When a-Ga₂O₃-ZnO (48.1 mol% Ga₂O₃, balance ZnO) is calculated with DFT (r2SCAN) (remark: a learned potential made the glass), the static dielectric constant is 12.3. We ran DFT (r2SCAN) on a-Se₅₅S₂₁Si₁₆Sn₈ (remark: a learned potential made the glass) and found that its static dielectric constant is 7.24. When a-SnO₂-In₂O₃-SiO₂ (23.4 mol% SiO₂ and 17 mol% In₂O₃, balance SnO₂) is calculated with DFT (r2SCAN) (remark: a learned potential made the glass), the static dielectric constant is 12.5. We ran DFT (r2SCAN) on a-La₀.₆Hf₀.₄O₀.₈₇N₀.₅₅ (remark: a learned potential made the glass) and found that its static dielectric constant is 24.0. We ran DFT (r2SCAN) on a-La₂O₃-HfO₂ (29.1 mol% HfO₂, balance La₂O₃) (remark: a learned potential made the glass) and found that its static dielectric constant is 26.5. When a-Ge₀.₅S₀.₅ is calculated with DFT (r2SCAN) (remark: a learned potential made the glass), the static dielectric constant is 19.7. When a-Al₂O₃-Y₂O₃-SiO₂ (34.7 mol% SiO₂ and 23.1 mol% Y₂O₃, balance Al₂O₃) is calculated with DFT (r2SCAN) (remark: a learned potential made the glass), the static dielectric constant is 10.3. We ran DFT (r2SCAN) on a-GeO₂-HfO₂-TiO₂-Bi₂O₃ (25.8 mol% HfO₂, 9.3 mol% TiO₂ and 3.1 mol% Bi₂O₃, balance GeO₂) (remark: a learned potential made the glass) and found that its static dielectric constant is 11.2. When amorphous Si24Ge15Ag5Se56 is calculated with DFT (r2SCAN) (remark: a learned potential made the glass), the static dielectric constant is 11.2. We ran DFT (r2SCAN) on a-In₂O₃-SnO₂-MgO (36.4 mol% MgO and 21.2 mol% In₂O₃, balance SnO₂) (remark: a learned potential made the glass) and found that its static dielectric constant is 13.5. When a-Ta₂O₅-HfO₂-SiO₂-ZrO₂ (27.5 mol% HfO₂, 17.4 mol% SiO₂ and 10.1 mol% ZrO₂, balance Ta₂O₅) is calculated with DFT (r2SCAN) (remark: a learned potential made the glass), the static dielectric constant is 15.6. We ran DFT (r2SCAN) on a-SiO₂-Al₂O₃-MgO (16.3 mol% Al₂O₃ and 11.6 mol% MgO, balance SiO₂) (remark: a learned potential made the glass) and found that its static dielectric constant is 5.71. When amorphous GeO₂/Al₂O₃-doped SiO₂ (16.1 mol% GeO₂ and 7.5 mol% Al₂O₃) is calculated with DFT (r2SCAN) (remark: a learned potential made the glass), the static dielectric constant is 4.38. When a-Te₆₆Ge₂₉As₅ is calculated with DFT (r2SCAN) (remark: a learned potential made the glass), the static dielectric constant is 28.2. We ran DFT (r2SCAN) on amorphous As30Ge11Si11Te48 (remark: a learned potential made the glass) and found that its static dielectric constant is 17.0. We ran DFT (r2SCAN) on amorphous Si95Ge5 oxide (remark: a learned potential made the glass) and found that its static dielectric constant is 3.63.